With PBEsol on HSE06 geometries, we obtain for a Ga dangling bond (backed by two As and one O) with Si in place of the Ga (charge 0; 0.2 Å into the In0.5Ga0.5As from the interface; nearest its centre are Si at 0.0 Å, O at 1.7 Å and As at 2.5 Å) in a stack of Al2O3 on the cation-terminated (001) face of In0.5Ga0.5As (remark: atoms' shifts narrowly missed their lab check; one small model of the interface; the alloy is an ordered stand-in) an initial-state O 1s binding-energy shift caused by the defect (one atom 4.3 Å from the defect's centre) of 0.03 eV, an initial-state Al 2p binding-energy shift caused by the defect (one atom 4.3 Å from the defect's centre) of 0.08 eV and an initial-state In 3d binding-energy shift caused by the defect (one atom 4.4 Å from the defect's centre) of 0.01 eV.
Calculations on an O vacancy with added H (charge +3; 1.6 Å into the amorphous SiO2 from the interface at the Ga face (0001) of GaN; nearest its centre are H at 0.0 Å, O at 1.0 Å and O at 1.9 Å) in a stack of SiO2 on the polar faces of GaN with PBEsol on HSE06 geometries (remark: atoms' shifts narrowly missed their lab check; one small model of the interface; atoms move off their sites; the passivant doesn't stay bonded at the defect) yield an initial-state O 1s binding-energy shift caused by the defect (one atom 1.0 Å from the defect's centre) of 3.85 eV, an initial-state O 1s binding-energy shift caused by the defect (one atom 1.9 Å from the defect's centre) of 2.33 eV, an initial-state Si 2p binding-energy shift caused by the defect (one atom 2.3 Å from the defect's centre) of 2.23 eV, an initial-state Ga 2p binding-energy shift caused by the defect (one atom 2.6 Å from the defect's centre) of 1.81 eV, an initial-state O 1s binding-energy shift caused by the defect (one atom 2.6 Å from the defect's centre) of 1.77 eV and an initial-state Si 2p binding-energy shift caused by the defect (one atom 2.6 Å from the defect's centre) of 2.35 eV.
With PBEsol on HSE06 geometries, we obtain for an O vacancy with added H (charge +1; 1.3 Å into the amorphous SiO2 from the interface; nearest its centre are H at 0.0 Å, O at 1.0 Å and O at 1.5 Å) in a stack of bilayer of a-SiO2 on top of a-InGaZnO4 (remark: atoms' shifts narrowly missed their lab check; one small model of the interface; includes a wider rearrangement of the stack; atoms move off their sites; the passivant doesn't stay bonded at the defect; a lower structure may be missing) an initial-state O 1s binding-energy shift caused by the defect (one atom 1.0 Å from the defect's centre) of 0.79 eV, an initial-state O 1s binding-energy shift caused by the defect (one atom 1.5 Å from the defect's centre) of 0.05 eV, an initial-state Si 2p binding-energy shift caused by the defect (one atom 2.3 Å from the defect's centre) of 0.26 eV, an initial-state O 1s binding-energy shift caused by the defect (one atom 2.6 Å from the defect's centre) of -0.36 eV, an initial-state Si 2p binding-energy shift caused by the defect (one atom 2.9 Å from the defect's centre) of -0.44 eV and an initial-state In 3d binding-energy shift caused by the defect (one atom 2.9 Å from the defect's centre, the 3rd highest in value of 3 sorts there) of 0.10 eV.